Computed values

formula  symmetry  case  method  surface energy [J/m^2]
CaLaLuO2F4  P3m1, no. 156  (11-20)-oriented surface  r²SCAN  0.8
IrSnSb  F-43m  (110) surface  r²SCAN  0.7
HgBe3Te4 (mercury beryllium telluride)  Pmn21, no. 31  (230)-oriented surface  r2SCAN+rVV10  0.4
Sr2Pd6Si  Fm-3m  (311) surface  r²SCAN  1.3